Simulation summary

NaVWI6 (space group P4_2/m)
functional: DFT-HSE06
largest site-resolved magnetic moment: 2.61 μ_B
magnetic polarization J: 0.00 T
E(lowest non-FM order) − E(FM): -103 meV per magnetic atom

Fe4CoAl4Ge (space group P4/m)
functional: DFT-r2SCAN
largest site-resolved magnetic moment: 1.95 μ_B
magnetic polarization J: 0.00 T
unsigned degree of spin polarisation at E_F: 0.00 %

LaTaCuSi (space group C2/m)
functional: DFT-r2SCAN
remark: the magnetic order is undecided
largest site-resolved magnetic moment: 0.05 μ_B
magnetic polarization J: 0.01 T
unsigned degree of spin polarisation at E_F: 3 %

BaNiInO4 (space group Pnma)
functional: r²SCAN+U
largest site-resolved magnetic moment: 0.98 μ_B
magnetic polarization J: 0.00 T
E(lowest non-FM order) − E(FM): -64 meV per magnetic atom